DFT results

Formula; Symmetry; Functional; Result
Fe2S3; R-3; MACE-MPA-0 (machine-learned potential); mean atomic volume 14.2 Å³ per atom
Mo2SSe3; Cm; B3PW91; computed bandgap 1.88 eV